Calculated properties

compound, space group, case, theory, electron work function [eV]
Ga2Li3 (0001) surface, R-3m, film 18.4 angstroms in thickness, MS2, 4.31